First-principles data

Formula & Symmetry & Case & experiment & Method & Remark & Result \\
\hline
monoclinic Sc6Sb5Te(010) slab & C2/m & 12.3 Å film & - & PET-MAD-S 1.6 (machine-learned potential) & - & surface energy 1.2 J/m2 \\
tetragonal La2Pt4AlGe3 & P-4m2 & - & - & HSE06 hybrid DFT & - & N(E) within ~0.4 eV of EF 0.429 states/eV per atom \\
Ba2GeAs2 & P21/c & - & - & HSE06 hybrid DFT & - & 50th-percentile optical transition energy 3.674 eV \\
monoclinic InGa5Te4S2 & Cm & 2D form, 1 layer & - & HSE06+D3(BJ) & doubtful & ionization potential (IP) 5.8 eV \\
orthorhombic Ba2AuCu & Amm2 & neutral Ba vacancy (6-fold site), 24-atom cell, from the pure elements & - & r2SCAN meta-GGA & - & ΔEf 1.6 eV \\
BiSF & - & 2D form & - & LAK & - & calculated largest Eg near the Fermi energy 2.501 eV; calculated highest occupied to lowest unoccupied eigenvalue gap 2.501 eV \\
AlB2N3 & P63/mcm & sheet, 2 layers & - & HSE06 hybrid DFT & - & calculated minimum direct band gap 4.677 eV \\
SrOs2O6 & P-31m & (10-11) surface, 3.4 Å film & - & r2SCAN meta-GGA & - & CBM depth below vacuum 4.3 eV \\
orthorhombic YAlGeO5 & Pbam & Ga dopant on a Ge site, 1 in 4 & - & HSE06 hybrid DFT & - & calculated largest Eg near the Fermi energy 5.282 eV; calculated highest occupied to lowest unoccupied eigenvalue gap 0.000 eV; total magnetic moment per cell 1 μB; maximum local spin moment 0.380 μB \\
hexagonal Pd2Ag7 & P-62m & Li dopant on an Ag site (13-fold site), 1 in 21 & - & r2SCAN+rVV10 & - & N(E) within ~0.4 eV of EF 0.279 states/eV per atom \\
clinopyroxene NaInGe2O6 & - & neutral Ge vacancy, 40-atom cell & - & HSE06 hybrid DFT & - & average outward movement of the atoms coordinating the defect site -0.509 angstrom; maximum displacement of a host atom from its unrelaxed position 2.222 angstrom \\
orthorhombic In6GaN7 & Imm2 & neutral In interstitial, 28-atom cell & - & HSE06 hybrid DFT & - & calculated largest Eg near the Fermi energy 0.395 eV; calculated highest occupied to lowest unoccupied eigenvalue gap 0.000 eV \\
cubic Mo4GaS8 & - & W dopant on a Mo site, 25% W & - & DFT (PBEsol) & - & a 9.666 angstrom; average bond length at the dopant site (9 nearest neighbors) 2.567 angstrom; relative variation of the volume per atom 0.027 % \\
monoclinic ordered Al1.5In0.5O3 & Cm & - & - & MACE-MPA-0 (machine-learned potential) & - & arithmetic mean of the Voigt and Reuss shear moduli 75.02 GPa; modulus of elasticity (Hill average) 194.9 GPa; highest zone-center phonon frequency of the computed cell 778.0 cm^-1; ΔH_mix relative to In2O3 (C2/m) and Al2O3 (C2/m) 43.07 meV atom⁻¹; ν_VRH 0.299; vL (polycrystal) 7.663 km s⁻¹ \\
ZrSiO4 & I41/amd & Rh substituting for Si, 1 in 6 & - & TM & - & total magnetic moment per cell 1 μB; maximum local spin moment 0.574 μB \\
CeGa2 & P6/mmm & (11-20) surface, 8.4 Å film & bulk CeGa2 (AlB2 type, P6/mmm): band gap 0 eV (a metal, no gap) & DFT (PBEsol) & - & calculated band gap 0.0 eV \\